The reaction aniline → NHPh* + H* (by N-H scission, opening one of the surface's Si-Si bonds) on Si(100)-(2×1) with two H per dimer, one on each dimer atom (lateral cell area: 1.18 nm²) was studied in r²SCAN+rVV10, where its interatomic distance across the newly formed H–Si bond in the relaxed product equals 1.49 Å and its interatomic distance across the newly formed N–Si bond in the relaxed product equals 1.74 Å.